formula & case & functional & distance between As and its nearest neighbor O in the +6 charge state [Å] & off-centre displacement of the As atom at charge +6 [Å] & distance between As and its nearest neighbor O in the +4 charge state [Å] & off-centre displacement of the As atom at charge +4 [Å] \\
\hline
α-Al$_{2}$O$_{3}$ & As-on-O substitution & DD-RSH-CAM & 1.79 & 1.94 & 1.73 & 1.20 \\